Calculated properties

With HSE06, we obtain for Cs5NaCl6 [C2/m] a calculated min. direct gap of 6.09 eV and a calculated energy gap including spin-orbit interaction of 6.02 eV. With HSE06, we obtain for Rb₂MnSnI₆ [R3̄, rhombohedral] a calculated min. direct gap of 2.47 eV and a calculated energy gap including spin-orbit interaction of 2.33 eV. Calculations on ordered Hg₀.₇₅Zn₀.₂₅Se [I4̄2m, tetragonal] with HSE06 yield a calculated min. direct gap of 0.39 eV, a calculated energy gap including spin-orbit interaction of 0.27 eV and a calculated lowest direct bandgap including spin-orbit interaction of 0.27 eV. Calculations on BaInF₅ [P2₁/c, monoclinic] with HSE06 yield a calculated min. direct gap of 7.23 eV and a calculated energy gap including spin-orbit interaction of 7.23 eV. With r²SCAN+rVV10, we obtain for Cs2Se [Pnma] a calculated min. direct gap of 2.53 eV. Calculations on Rb₃WCl₂F₆ [P3̄m1, trigonal] with HSE06 yield a calculated min. direct gap of 2.21 eV. Calculations on Mn5SnO8 [P1] with HSE06 yield a calculated min. direct gap of 1.12 eV and a calculated energy gap including spin-orbit interaction of 1.12 eV. Calculations on YTiTaO₆ [P2₁/c, monoclinic] with HSE06 yield a calculated min. direct gap of 5.19 eV, a calculated energy gap including spin-orbit interaction of 5.18 eV and a calculated lowest direct bandgap including spin-orbit interaction of 5.18 eV.